Calculated properties

- VHf2C3 (space group P-3m1), N_C (next to 3 Hf and 3 V), 1 in 12: PBEsol substitution energy -1.89 eV
- TiW (space group R3), Nb substituting for Ti (12-fold site), 1 in 16: r2SCAN+rVV10 substitution energy 0.36 eV
- BiCaS2Cl (space group C2/m), Sb_Bi, 1 in 6: PBEsol substitution energy 0.25 eV
- AlV4S8 (space group F-43m), Br_S (4-fold site), 1 in 16: r2SCAN+D3(BJ) substitution energy -1.26 eV